DFT results

Within HSE06, a (001) film of TaPt2 (about 10 Å thick, with Ni for the outermost Pt) is found to have a WF of 4.53 eV.
Within r²SCAN, the (100) surface plane of U-Ir-Sn compound U2Ir2Sn (P4/mbm) (11.4 Å slab) (remark: doubtful) is found to have a WF of 3.20 eV.
Within GGA-PBEsol, a (11-20)-cut slab of Sc-In-Al compound ScInAl (~14 Å thick, outermost Al replaced by Ga) is found to have a WF of 4.24 eV.
The (110) surface plane of Ca-Zn-In compound Ca5ZnIn4 (P4/mmm) (10.7 Å slab) was studied in HSE06 (remark: doubtful: the cells may differ in a second way, such as a distortion that only some of them made, so their differences needn't come from the stated change), where its WF equals 3.17 eV.
Within GGA-PBEsol, the (110) surface plane of Pt-Ga-Al compound PtGaAl4 (I41/amd) (10.5 Å slab) is found to have a WF of 4.54 eV.
Within HISS, a (101) film of TaAu (about 12 Å thick ({111} on the underlying cubic axes)) is found to have a WF of 4.76 eV.
Within GGA-PBEsol, Ti4HfC2N3 (001) (C2/m) (4.8 Å slab) is found to have a WF of 4.00 eV.
A (110) film of CaZnIn4 (about 13 Å thick (on the ordered crystal's own axes), with Sr for the outermost Ca) was studied in HSE06, where its WF equals 3.37 eV.
Within HISS, the (100) surface plane of Ag-Sn-Bi compound AgSnBi (I4mm) (6.7 Å slab) is found to have a WF of 4.16 eV.
Within r²SCAN, the (100) surface plane of Nb-V-Mo compound Nb8V2Mo (C2/m) (22.6 Å slab) is found to have a WF of 4.00 eV.
Within LDA, the (110) surface plane of Ti-Fe-Rh compound Ti3FeRh2 (P4/mmm) (8.2 Å slab) is found to have a WF of 4.53 eV.
Within HSE06, the (110) surface plane of Ca-Y-Au compound CaY2Au3 (P4/mmm) (10.1 Å slab) is found to have a WF of 3.17 eV.
Within r2SCAN+rVV10, the (101) surface plane of Mg-Y-Ir compound MgY3Ir2 (P4/mmm) (9.9 Å slab) is found to have a WF of 3.61 eV.
Within r²SCAN, the (10-10) surface plane of Ba-Sr-Au compound Ba2SrAu6 (P6/mmm) (14.3 Å slab) is found to have a WF of 3.16 eV.
Within r2SCAN+rVV10, the (010) surface of HfTi3Si4 (Pmc21) (10.1 Å film) is found to have a WF of 4.09 eV.
Within r²SCAN, the (101) surface plane of Ir-Pt-Sn compound IrPtSn4 (P4/mmm) (11.1 Å slab) is found to have a WF of 4.37 eV.